Simulation summary

1. C2H2AgN7O4 in P2_12_12_1: HSE06 hybrid DFT theoretical single-layer band gap 4.10 eV
2. Zn3(TeO3)2Cl2 in C2/m: r2SCAN+rVV10 theoretical single-layer band gap 3.45 eV, theoretical minimum direct band gap of the monolayer 3.47 eV, theoretical single-layer band gap including spin-orbit interaction 3.42 eV